| Compound | Symmetry | Functional | ΔH_mix relative to CdS (R3m) and ZnS (R3m) [meV per atom] |
|---|---|---|---|
| Zn3CdS4 | Pm | Stillinger-Weber (force field) | 14.29 |